Mg2PbS3 [No. 164] by r²SCAN → volume per atom 20.5 Å^3/atom